Relaxed structures from a DFT study of these cases:
- N on O's site with added H near the interface of amorphous Al2O3 on β-Ga2O3(-201)
- N on O's site near the interface of amorphous Al2O3 on β-Ga2O3(-201)

They can include metastable forms and reference structures, such as a clean host or a free molecule. Learned potentials proposed many of the starting structures, and made any amorphous part.

A periodic cell (Al48Ga60NO161, charge -1), relaxed in r2SCAN:
270
Lattice="10.5862 0 0 0.3246 10.5813 0 0 0 25.3893" pbc="T T T"
Al 0.467 9.929 0.028
Ga 5.974 8.675 0.125
Ga 3.686 6.648 0.222
Ga 7.833 0.139 0.419
Ga 9.883 2.247 0.35
Ga 1.698 4.226 0.452
O 3.389 4.845 0.821
O 5.458 6.93 0.779
O 7.616 9.065 1.025
O 0.992 2.658 1.08
O 0.41 5.509 1.068
O 4.771 9.944 1.101
O 9.599 0.46 1.174
O 3.889 1.902 1.241
O 6.21 4.013 1.166
O 8.398 6.127 1.163
O 6.657 1.429 1.261
O 2.616 7.686 1.279
O 10.499 8.483 1.302
O 1.857 10.419 1.308
O 8.812 3.383 1.399
Ga 6.462 5.874 2.029
Ga 4.349 3.752 2.097
Ga 2.086 1.589 2.231
Ga 8.7 8.013 2.182
Ga 3.222 9.264 2.173
Ga 1.051 7.177 2.251
Ga 5.075 0.782 2.429
Ga 7.276 2.89 2.493
Ga 9.386 4.939 2.487
Ga 10.854 10.099 2.629
O 4.945 5.301 3.13
O 7.129 7.351 3.149
O 2.769 3.201 3.157
O 3.321 0.37 3.295
O 5.511 2.514 3.339
O 9.908 6.709 3.254
O 7.674 4.629 3.363
O 2.091 6.014 3.419
O 4.304 8.168 3.408
O 1.502 8.819 3.403
O 9.268 9.433 3.443
O 0.64 1.065 3.477
O 10.541 3.91 3.549
O 6.473 10.233 3.492
O 8.346 1.743 3.577
Ga 3.795 6.483 3.977
Ga 5.998 8.52 4.026
Ga 1.671 4.346 4.08
Ga 7.807 0.086 4.155
Ga 10.023 2.25 4.151
Ga 9.766 6.881 5.136
Ga 3.196 0.509 5.161
Ga 5.391 2.632 5.213
Ga 7.575 4.756 5.227
Ga 1.395 8.941 5.253
O 4.907 0.931 5.684
O 7.1 3.057 5.727
O 9.293 5.194 5.694
O 0.874 7.257 5.721
O 3.089 9.408 5.731
O 4.237 3.833 5.944
O 1.513 4.476 5.936
O 6.418 5.95 5.949
O 3.681 6.59 5.873
O 8.615 8.044 5.946
O 5.874 8.689 5.899
O 7.697 0.237 5.982
O 2.074 1.71 5.963
O 9.893 2.38 5.984
O 10.804 10.156 5.959
Ga 0.507 1.124 6.993
Ga 8.121 2.013 7.026
Ga 2.7 3.236 6.999
Ga 10.311 4.139 6.976
Ga 4.874 5.361 6.973
Ga 1.914 6.224 6.966
Ga 7.07 7.468 6.983
Ga 4.108 8.337 6.952
Ga 9.245 9.586 6.993
Ga 6.26 10.461 6.962
O 6.531 1.427 7.945
O 9.338 0.755 7.98
O 0.934 2.894 7.99
O 8.75 3.588 7.954
O 3.12 5.015 7.996
O 0.361 5.658 7.993
O 5.287 7.111 7.986
O 2.532 7.775 7.953
O 7.467 9.212 7.985
O 4.718 9.88 7.966
O 1.566 0.047 8.192
O 3.762 2.178 8.208
O 5.919 4.295 8.22
O 8.097 6.386 8.217
O 10.289 8.499 8.194
Ga 3.254 0.503 8.767
Ga 5.457 2.619 8.836
Ga 9.782 6.835 8.799
Ga 1.385 8.959 8.776
Ga 7.603 4.71 8.852
Ga 9.138 0.965 9.866
Ga 0.774 3.039 9.857
Ga 2.98 5.146 9.874
Ga 5.178 7.252 9.862
Ga 7.354 9.37 9.856
O 0.311 1.341 10.376
O 2.471 3.47 10.41
O 6.862 7.697 10.431
O 9.055 9.799 10.383
N 7.937 2.202 10.481
O 4.668 5.589 10.452
O 3.105 0.633 10.619
O 10.218 4.265 10.61
O 3.999 8.439 10.618
O 1.256 9.092 10.628
O 6.153 10.557 10.581
O 5.213 2.793 10.673
O 7.458 4.969 10.695
O 1.823 6.341 10.664
O 9.674 7.005 10.656
Ga 1.339 0.29 11.611
Ga 6.52 1.538 11.557
Ga 8.636 3.595 11.566
Ga 10.074 8.75 11.649
Ga 4.633 9.997 11.625
Ga 3.525 2.418 11.668
Ga 5.693 4.534 11.741
Ga 0.239 5.768 11.687
Ga 7.886 6.632 11.724
Ga 2.446 7.878 11.658
O 1.972 1.813 12.641
O 10.695 10.298 12.627
O 4.716 1.166 12.705
O 4.106 3.968 12.692
O 6.31 6.09 12.734
O 8.522 8.189 12.665
O 2.865 9.619 12.665
O 7.491 0.46 12.848
O 9.697 2.609 12.846
O 6.894 3.349 12.762
O 9.129 5.452 12.781
O 0.683 7.553 12.78
O 5.663 8.928 12.845
O 1.283 4.694 12.864
O 3.443 6.863 12.963
Ga 9.195 0.922 13.322
Ga 0.808 3.011 13.385
Ga 7.355 9.363 13.406
Ga 2.95 5.166 13.462
Ga 5.142 7.288 13.472
Al 2.788 9.746 14.428
Al 4.667 1.223 14.497
Al 6.875 3.398 14.533
Al 9.136 5.503 14.587
Al 0.558 7.652 14.585
O 6.287 1.775 15.014
O 4.442 10.169 14.953
O 8.534 3.888 15.098
O 0.184 5.989 15.125
O 1.292 0.254 15.152
O 9.079 0.995 15.178
O 0.737 2.928 15.223
O 5.654 4.543 15.228
O 2.16 8.248 15.155
O 2.872 5.063 15.276
O 8.011 6.686 15.326
O 5.323 7.386 15.324
O 7.258 9.497 15.257
O 3.525 2.318 15.355
O 9.986 8.763 15.395
Al 6.426 6.082 15.922
Al 1.858 1.728 16.003
Al 7.309 0.678 16.1
Al 4.06 3.907 16.094
Al 9.638 2.739 16.204
Al 5.56 9.066 16.163
Al 10.499 10.367 16.158
Al 1.354 5.167 16.441
Al 8.458 8.3 16.415
Al 2.339 8.319 16.953
O 5.649 0.131 17.075
O 0.103 1.381 17.125
O 7.976 2.249 17.087
O 10.478 4.184 17.188
O 8.724 10.205 17.229
O 6.749 8.085 17.339
O 3.945 9.056 17.267
O 2.644 4.178 17.437
O 6.92 5.255 17.401
O 1.511 6.792 17.352
O 2.602 1.046 17.548
O 1.035 9.459 17.455
O 5.09 3.511 17.672
O 9.311 7.199 17.705
Al 4.091 0.15 17.914
Al 6.969 3.408 18.089
Al 1.074 0.431 18.279
Al 8.205 5.951 18.357
Al 3.808 4.115 18.724
Al 0.327 7.431 18.683
Al 7.796 0.554 18.797
Al 10.215 4.111 18.916
O 8.462 4.264 18.988
Al 6.629 8.281 19.107
O 6.622 1.922 19.179
O 10.708 5.751 19.558
O 2.105 7.91 19.638
O 4.363 0.447 19.669
O 4.175 5.56 19.666
O 7.482 6.814 19.721
O 4.926 8.341 19.716
O 7.545 9.645 19.701
O 9.141 0.695 19.884
O 0.46 2.88 19.866
O 10.299 8.589 19.924
O 1.165 0.178 19.953
O 3.487 2.943 20.01
Al 3.611 7.177 20.113
Al 5.213 2.067 20.283
Al 1.938 3.069 20.823
Al 1.231 9.109 20.848
Al 4.412 9.714 20.796
Al 10.524 1.279 20.897
Al 9.052 9.614 20.858
O 5.815 3.719 20.982
Al 5.03 5.297 21.343
Al 0.329 5.822 21.304
Al 7.989 6.499 21.39
O 1.666 4.659 21.677
O 9.241 5.24 21.838
O 4.09 6.862 21.802
O 2.915 9.432 21.773
O 8.644 8.035 21.926
O 10.6 10.244 21.917
O 5.393 1.474 21.983
O 1.575 1.823 21.959
O 0.903 7.323 22.007
O 6.411 6.238 22.076
O 5.546 9.316 22.085
O 9.496 2.211 22.237
O 8.144 10.556 22.315
Al 6.161 0.068 22.747
Al 5.611 3.134 22.772
O 4.294 4.411 22.778
Al 5.486 7.641 22.826
Al 8.893 3.737 22.898
Al 9.264 0.644 23.214
Al 2.65 4.755 23.177
O 7.198 3.701 23.5
Al 3.108 9.406 23.561
Al 1.743 1.714 23.682
Al 0.982 7.364 23.739
Al 8.63 8.282 23.677
O 6.92 7.957 23.992
O 3.062 0.527 24.107
O 2.066 3.4 24.156
O 2.2 6.13 24.218
O 9.868 7.032 24.243
O 4.274 8.155 24.189
O 1.53 8.947 24.261
O 0.242 1.02 24.357
O 5.279 2.413 24.417
O 9.762 4.142 24.405
O 9.418 9.72 24.397
O 6.207 10.492 24.503
O 8.265 1.662 24.677
Al 4.499 0.963 25.153
Al 6.829 2.874 25.16
Al 9.592 5.647 25.302

A periodic cell (Al48Ga60NO161, charge +5), relaxed in HSE06:
270
Lattice="10.5862 0 0 0.3246 10.5813 0 0 0 25.3893" pbc="T T T"
Ga 6.011 8.667 0.091
Ga 3.733 6.627 0.16
Ga 9.946 2.238 0.307
Ga 7.889 0.118 0.402
Ga 1.768 4.194 0.43
O 5.498 6.914 0.747
O 3.443 4.827 0.817
O 0.474 5.477 1.045
O 7.66 9.05 1.022
O 1.064 2.629 1.07
O 6.3 3.97 1.126
O 8.466 6.07 1.119
O 4.832 9.913 1.117
O 9.656 0.438 1.163
O 3.957 1.881 1.236
O 6.708 1.38 1.278
O 2.675 7.641 1.255
O 10.551 8.459 1.296
O 1.916 10.395 1.302
O 8.936 3.31 1.469
Ga 6.526 5.834 1.914
Ga 4.397 3.719 2.058
Ga 8.778 7.986 2.122
Ga 3.273 9.224 2.105
Ga 2.159 1.559 2.202
Ga 1.113 7.126 2.181
Ga 5.144 0.748 2.384
Ga 7.327 2.865 2.432
Ga 9.448 4.92 2.432
Ga 0.343 10.058 2.594
O 5.041 5.248 3.086
O 7.218 7.278 3.078
O 2.847 3.159 3.176
O 9.97 6.68 3.222
O 3.401 0.345 3.302
O 5.581 2.473 3.351
O 7.762 4.562 3.365
O 2.136 5.994 3.433
O 4.333 8.133 3.39
O 1.578 8.777 3.369
O 9.335 9.407 3.446
O 0.707 1.038 3.473
O 8.35 1.757 3.625
O 10.608 3.957 3.555
O 6.5 10.218 3.566
Ga 6.063 8.445 3.834
Ga 10.067 2.275 3.929
Ga 3.868 6.42 3.867
Ga 7.874 0.071 4.073
Ga 1.748 4.316 4.055
Ga 3.315 0.424 5.13
Ga 9.87 6.808 5.066
Ga 5.465 2.581 5.184
Ga 7.676 4.668 5.183
Ga 1.537 8.835 5.189
O 4.991 0.898 5.795
O 10.001 2.395 5.838
O 9.351 5.172 5.754
O 3.774 6.462 5.812
O 0.932 7.217 5.761
O 5.952 8.509 5.763
O 3.191 9.351 5.777
O 7.136 3.009 5.855
O 0.366 10.07 5.886
O 7.761 0.271 6
O 1.582 4.404 5.953
O 6.54 5.815 6.012
O 8.749 7.971 5.961
O 2.248 1.601 6.063
O 4.324 3.701 6.053
Ga 6.327 10.162 6.611
Ga 0.579 1.129 6.667
Ga 8.407 2.023 6.826
Ga 4.216 8.153 6.807
Ga 4.953 5.265 6.947
Ga 1.992 6.101 6.882
Ga 7.197 7.343 6.927
Ga 9.374 9.526 6.858
Ga 10.419 4.167 6.988
Ga 2.787 3.144 7.095
O 9.593 0.711 7.815
O 7.483 9.162 7.832
O 5.34 6.995 7.947
O 2.701 7.553 7.887
O 0.968 2.837 7.99
O 8.85 3.501 7.992
O 3.15 4.886 8.033
O 0.424 5.706 8.047
O 4.937 9.709 7.978
O 6 4.263 8.315
O 8.202 6.412 8.284
O 3.894 2.064 8.379
O 10.267 8.764 8.402
O 2.126 10.324 8.513
O 6.806 1.446 8.757
Ga 7.723 4.721 8.807
Ga 9.885 6.98 8.789
Ga 3.57 0.367 9.052
Ga 5.359 2.795 9.133
Ga 2.197 8.58 9.235
Ga 10.89 10.442 9.185
Ga 6.575 9.442 9.41
N 7.658 1.314 9.731
Ga 0.6 2.95 9.834
Ga 5.004 7.133 9.787
Ga 2.815 5.11 9.864
O 7.892 0.161 10
O 6.632 7.814 10.307
O 5.478 10.553 10.335
O 0.153 1.246 10.381
O 2.303 3.46 10.458
O 4.524 5.518 10.46
O 3.648 8.329 10.454
O 10.085 4.227 10.641
O 1.011 9.141 10.639
O 7.434 4.904 10.691
O 1.726 6.419 10.666
O 9.617 7.078 10.684
O 2.887 0.727 10.833
O 5.33 2.799 10.97
Ga 0.177 5.741 11.617
Ga 7.736 6.798 11.562
Ga 1.188 0.371 11.764
Ga 3.278 2.473 11.814
Ga 5.555 4.624 11.833
Ga 8.574 3.978 11.924
Ga 2.35 7.823 11.921
Ga 10.096 8.616 11.903
Ga 4.421 10.168 11.872
O 8.358 8.339 12.513
O 7.335 0.514 12.593
Ga 6.095 1.873 12.586
O 6.232 6.208 12.625
O 10.495 10.308 12.584
O 1.742 1.882 12.744
O 9.542 2.61 12.721
O 3.987 3.991 12.747
O 2.701 9.577 12.739
O 9.064 5.611 12.782
O 5.545 8.947 12.753
O 1.177 4.744 12.859
O 4.428 1.19 12.964
O 6.922 3.507 12.953
O 3.425 6.818 13.028
O 0.675 7.59 12.956
Ga 9.02 0.945 13.262
Ga 0.602 3.104 13.432
Ga 7.202 9.454 13.379
Ga 5.094 7.34 13.547
Ga 2.827 5.159 13.571
Al 9.077 5.696 14.619
Al 2.613 9.728 14.561
O 6.202 1.771 14.742
Al 0.522 7.707 14.849
O 4.286 10.033 14.911
Al 4.545 1.115 15.039
Al 6.946 3.417 14.985
O 8.632 4.056 15.026
O 1.119 0.313 15.126
O 8.877 0.954 15.065
O 0.623 3.012 15.222
O 10.702 6.044 15.186
O 7.111 9.592 15.206
O 5.595 4.567 15.316
O 2.77 5.087 15.349
O 7.867 6.79 15.312
O 5.23 7.423 15.372
O 2.073 8.3 15.392
O 9.834 8.818 15.419
O 3.377 2.347 15.523
Al 7.21 0.754 16.018
Al 6.319 6.13 15.973
Al 1.645 1.76 16.081
Al 10.385 10.452 16.119
Al 9.623 2.983 16.21
Al 3.942 3.948 16.217
Al 5.345 9.113 16.229
Al 8.291 8.38 16.407
O 7.632 2.586 16.647
Al 1.317 5.271 16.567
O 5.258 0.452 16.745
O 10.452 1.52 17.018
O 10.465 4.274 17.244
O 8.521 10.391 17.216
O 6.813 5.351 17.449
O 1.295 6.896 17.413
O 6.643 8.318 17.37
Al 2.198 8.466 17.368
O 3.842 9.201 17.356
O 2.636 4.351 17.544
O 0.796 9.623 17.495
O 2.29 1.132 17.63
O 5.035 3.513 17.731
O 9.115 7.258 17.69
Al 3.826 0.317 17.947
Al 6.876 3.456 18.091
Al 0.588 0.597 18.446
Al 8.133 5.943 18.403
Al 10.649 7.406 18.658
Al 3.807 4.185 18.813
Al 7.918 0.531 18.885
O 8.411 4.228 18.907
Al 10.177 4.118 18.972
O 6.735 1.89 19.089
Al 6.685 8.345 19.168
O 2.278 8.088 19.443
O 9.515 0.873 19.478
O 4.413 0.507 19.619
O 10.559 5.794 19.578
O 4.224 5.637 19.671
O 5.008 8.413 19.739
O 7.496 6.842 19.768
O 7.726 9.648 19.771
O 0.513 2.926 19.853
O 10.347 8.586 19.932
O 1.271 0.204 19.981
O 3.522 2.968 20.038
Al 3.688 7.262 20.114
Al 5.279 2.088 20.234
Al 1.973 3.084 20.829
Al 1.335 9.149 20.762
Al 4.449 9.787 20.786
Al 10.614 1.287 20.941
O 5.862 3.741 20.897
Al 9.106 9.414 21.015
Al 5.052 5.319 21.328
Al 0.333 5.823 21.315
Al 7.995 6.428 21.434
O 1.681 4.675 21.656
O 2.961 9.432 21.748
O 9.263 5.19 21.847
O 4.124 6.894 21.797
O 10.582 10.244 21.849
O 5.486 1.48 21.922
O 0.98 7.324 21.945
O 1.577 1.845 21.964
O 8.711 7.933 21.985
O 6.421 6.222 22.105
O 5.569 9.347 22.083
O 9.493 2.166 22.187
O 8.186 10.508 22.293
Al 6.205 0.074 22.743
Al 5.644 3.135 22.715
O 4.319 4.388 22.714
Al 5.513 7.659 22.811
Al 8.926 3.69 22.886
Al 2.688 4.754 23.142
Al 9.283 0.627 23.202
O 7.23 3.673 23.452
Al 3.16 9.408 23.537
Al 1.783 1.716 23.68
Al 1.06 7.366 23.686
Al 8.677 8.227 23.736
O 6.959 7.958 23.98
O 3.098 0.528 24.092
O 2.104 3.406 24.133
O 2.273 6.132 24.187
O 9.955 6.997 24.226
O 4.322 8.166 24.186
O 1.577 8.948 24.231
O 0.271 1.012 24.332
O 5.306 2.408 24.369
O 9.786 4.066 24.412
O 9.461 9.699 24.386
O 6.249 10.496 24.499
O 8.296 1.647 24.667
Al 4.539 0.969 25.111
Al 6.861 2.851 25.08
Al 9.674 5.603 25.26
Al 0.515 9.924 25.381

A periodic cell (Al48Ga60NO161, charge +4, net moment 1 μB), relaxed in HSE06:
270
Lattice="10.5862 0 0 0.3246 10.5813 0 0 0 25.3893" pbc="T T T"
Ga 6 8.661 0.11
Ga 3.722 6.634 0.183
Ga 9.925 2.248 0.307
Ga 7.867 0.12 0.394
Ga 1.749 4.21 0.418
O 3.423 4.837 0.831
O 5.482 6.923 0.787
O 7.643 9.056 1.035
O 1.039 2.649 1.068
O 6.273 3.982 1.142
O 0.444 5.481 1.074
O 4.817 9.921 1.112
O 9.634 0.447 1.16
O 3.941 1.886 1.23
O 8.438 6.085 1.153
O 6.703 1.391 1.284
O 2.663 7.649 1.284
O 10.52 8.471 1.312
O 1.898 10.403 1.292
O 8.903 3.336 1.455
Ga 6.512 5.849 1.959
Ga 4.392 3.731 2.058
Ga 3.258 9.249 2.111
Ga 2.138 1.571 2.185
Ga 1.081 7.152 2.197
Ga 8.745 8.002 2.152
Ga 5.128 0.764 2.382
Ga 7.322 2.871 2.445
Ga 9.435 4.926 2.458
Ga 10.891 10.079 2.585
O 5.007 5.274 3.111
O 7.189 7.314 3.127
O 2.825 3.176 3.161
O 3.383 0.358 3.287
O 5.566 2.493 3.339
O 9.938 6.701 3.254
O 7.733 4.593 3.36
O 2.103 6.028 3.449
O 4.319 8.173 3.422
O 1.541 8.804 3.369
O 0.696 1.039 3.453
O 9.306 9.435 3.468
O 10.58 3.945 3.584
O 6.48 10.242 3.561
O 8.357 1.776 3.651
Ga 3.834 6.465 3.869
Ga 6.042 8.486 3.906
Ga 10.086 2.252 4.016
Ga 1.726 4.337 4.025
Ga 7.838 0.098 4.108
Ga 3.274 0.477 5.114
Ga 9.806 6.88 5.098
Ga 5.431 2.636 5.172
Ga 7.645 4.741 5.176
Ga 1.452 8.928 5.176
O 4.95 0.962 5.783
O 7.106 3.077 5.821
O 9.326 5.218 5.757
O 3.708 6.563 5.841
O 0.874 7.301 5.779
O 5.914 8.626 5.841
O 3.112 9.411 5.774
O 2.154 1.674 5.942
O 10.01 2.382 5.903
O 4.272 3.832 5.913
O 1.562 4.487 5.936
O 6.513 5.951 5.921
O 10.867 10.141 5.916
O 7.676 0.33 6.026
O 8.671 8.056 5.979
Ga 8.377 2.064 6.771
Ga 4.946 5.384 6.821
Ga 6.24 10.259 6.762
Ga 0.618 1.092 6.889
Ga 2.717 3.213 6.911
Ga 1.964 6.195 6.863
Ga 4.15 8.296 6.9
Ga 9.31 9.587 6.891
Ga 10.379 4.179 6.987
Ga 7.126 7.444 6.965
O 9.42 0.709 7.891
O 5.327 7.113 7.943
O 0.923 2.881 7.969
O 8.786 3.547 7.965
O 0.445 5.697 8.045
O 2.645 7.647 7.973
O 7.462 9.32 7.985
O 4.761 9.895 7.951
O 5.95 4.34 8.145
O 3.208 4.898 8.061
O 1.596 0.036 8.238
O 3.777 2.23 8.189
O 8.174 6.444 8.22
O 10.354 8.647 8.307
Ga 3.33 0.549 8.784
O 6.919 1.721 8.798
Ga 7.635 4.772 8.764
Ga 9.851 6.905 8.827
Ga 1.599 8.863 8.767
Ga 4.63 3.561 9.113
Ga 9.919 0.05 9.538
N 7.548 1.777 9.743
Ga 0.662 3.038 9.825
Ga 5.058 7.198 9.809
Ga 2.713 5.289 9.864
Ga 7.238 9.386 9.86
O 4.542 5.46 10.318
O 0.243 1.349 10.405
O 2.398 3.53 10.358
O 6.734 7.698 10.373
O 1.099 9.258 10.54
O 8.93 9.807 10.453
O 3.076 0.65 10.636
O 10.127 4.261 10.641
O 7.454 4.903 10.619
O 3.872 8.399 10.588
O 5.768 0.025 10.652
O 5.091 2.836 10.728
O 1.66 6.503 10.651
O 9.586 7.038 10.68
Ga 4.529 9.954 11.62
Ga 1.281 0.329 11.688
Ga 3.401 2.466 11.73
Ga 10.74 5.826 11.717
Ga 7.755 6.68 11.654
Ga 5.619 4.473 11.848
Ga 2.357 7.916 11.769
Ga 9.937 8.748 11.787
Ga 6.206 1.517 11.889
Ga 8.615 3.872 11.851
O 6.944 3.176 12.469
O 1.874 1.862 12.631
O 6.208 6.075 12.647
O 10.603 10.319 12.632
O 9.639 2.578 12.729
O 4.017 3.987 12.745
O 8.37 8.177 12.677
O 2.762 9.62 12.669
O 7.441 0.424 12.77
O 4.57 1.192 12.79
O 1.216 4.72 12.818
O 9.031 5.503 12.792
O 0.605 7.606 12.808
O 5.573 8.9 12.819
O 3.387 6.843 12.951
Ga 9.101 0.942 13.355
Ga 0.71 3.05 13.392
Ga 2.852 5.179 13.529
Ga 5.078 7.27 13.519
Ga 7.236 9.373 13.456
Al 2.683 9.769 14.473
Al 4.539 1.24 14.622
Al 9.061 5.597 14.637
Al 0.481 7.707 14.669
O 4.337 10.159 14.93
O 6.195 1.749 14.968
O 8.579 3.953 15.033
O 1.181 0.294 15.129
O 10.706 6.037 15.111
O 8.959 1.034 15.168
O 0.676 2.952 15.192
O 2.067 8.294 15.208
Al 6.931 3.322 15.347
O 2.797 5.072 15.314
O 5.241 7.4 15.349
O 7.143 9.514 15.278
O 5.624 4.554 15.389
O 7.914 6.732 15.357
O 9.864 8.814 15.395
O 3.425 2.338 15.457
Al 7.108 0.64 16.147
Al 1.724 1.721 16.087
Al 6.354 6.169 16.067
Al 10.404 10.43 16.143
Al 9.649 2.842 16.169
Al 3.979 3.927 16.194
Al 5.413 9.092 16.223
Al 8.375 8.306 16.442
Al 1.338 5.235 16.507
O 7.707 2.536 16.832
O 5.455 0.185 17.026
Al 2.205 8.428 17.05
O 10.554 1.473 17.059
O 10.481 4.227 17.194
O 8.588 10.316 17.244
O 1.405 6.862 17.347
O 3.832 9.103 17.291
O 6.676 8.107 17.366
O 2.671 4.288 17.507
O 6.916 5.283 17.48
O 0.856 9.551 17.474
O 2.383 1.062 17.628
O 9.248 7.232 17.722
O 5.093 3.475 17.771
Al 3.902 0.205 17.953
Al 6.941 3.443 18.245
Al 0.687 0.521 18.442
Al 8.235 5.938 18.422
Al 0.268 7.413 18.707
Al 3.825 4.134 18.802
Al 7.922 0.481 18.903
Al 10.244 4.087 18.936
O 8.484 4.229 19.002
O 6.761 1.852 19.189
Al 6.659 8.282 19.163
O 9.521 0.804 19.505
O 10.66 5.75 19.564
O 2.132 7.903 19.6
O 4.388 0.46 19.666
O 4.219 5.588 19.681
O 4.956 8.365 19.73
O 0.545 2.877 19.839
O 7.512 6.81 19.773
O 7.69 9.598 19.772
O 1.287 0.129 20.005
O 3.529 2.937 20.049
O 10.323 8.556 19.965
Al 3.64 7.195 20.132
Al 5.261 2.038 20.253
Al 1.982 3.057 20.836
Al 1.302 9.085 20.825
Al 4.422 9.734 20.806
Al 10.62 1.247 20.93
O 5.87 3.713 20.907
Al 9.09 9.393 21.009
Al 5.058 5.289 21.331
Al 0.35 5.799 21.311
Al 8.001 6.415 21.437
O 1.692 4.648 21.668
O 4.117 6.851 21.815
O 2.947 9.388 21.788
O 9.276 5.185 21.854
O 10.576 10.222 21.877
O 5.464 1.461 21.953
O 1.58 1.815 21.968
O 0.935 7.294 22.006
O 8.684 7.927 22.008
O 6.424 6.203 22.108
O 5.562 9.31 22.092
O 9.5 2.158 22.19
O 8.174 10.504 22.286
Al 6.194 0.048 22.74
Al 5.65 3.116 22.723
O 4.325 4.367 22.727
Al 5.503 7.626 22.822
Al 8.929 3.683 22.883
Al 2.695 4.743 23.149
Al 9.274 0.618 23.194
O 7.232 3.671 23.462
Al 3.14 9.383 23.565
Al 1.777 1.701 23.682
Al 1.025 7.338 23.732
Al 8.655 8.218 23.751
O 6.938 7.937 24.005
O 3.088 0.509 24.104
O 2.107 3.39 24.139
O 2.245 6.102 24.22
O 4.304 8.137 24.206
O 0.262 1.004 24.338
O 9.919 6.992 24.271
O 1.557 8.925 24.262
O 5.306 2.404 24.385
O 9.781 4.066 24.422
O 9.438 9.697 24.393
O 6.247 10.486 24.503
O 8.287 1.65 24.67
Al 4.532 0.963 25.112
Al 6.855 2.858 25.097
Al 9.634 5.592 25.29
Al 0.496 9.932 25.381
